Calculated properties

DFT (PBEsol) predicts that the (10-10) surface of CoCu3Sn4 (space group P-3m1) (3.5 Å film) has a work function of 4.44 eV.

MACE-MPA-0 (machine-learned potential) predicts that Al3 Ga1 In2 P6 (space group No. 157) has a formation energy from the elements of -0.44 eV atom⁻¹.

PET-MAD-S 1.6 (machine-learned potential) predicts that Al3 Ga2 In1 P6 (space group No. 8) has a VRH shear modulus G of 43.57 GPa, a Hill Young's modulus EH of 109.8 GPa, an isotropic Poisson ratio (VRH) of 0.260, a HV (empirical estimate) of 6.580 GPa, a longitudinal wave velocity of the polycrystalline aggregate of 6.296 km/s and a speed of sound (shear waves, polycrystal) of 3.584 km/s.

PBE+D3(BJ) predicts that Nb2 S6 Se1 Te1 W2 (space group No. 6) has a mean atomic volume of 19.2 Å3/atom.

DFT (PBEsol) gives Ti2AlSi3 (space group Amm2) a formation energy from the elements of -0.63 eV atom⁻¹.

PET-OMat-S (machine-learned potential) predicts that C3 Ti1 Zr2 (space group No. 71) has a mean atomic volume of 12.2 Å3/atom.

vdW-DF gives the (010) face of η-AuSn4 (space group No. 68) (11.8 Å film) a work function of 3.87 eV.

DFT (PBEsol) gives the neutral Se vacancy (VSe) in NaCl-type SnSe (32-atom cell) an average outward displacement of the defect's nearest neighbors of -0.180 Å and a largest host-atom relaxation distance of 0.420 Å.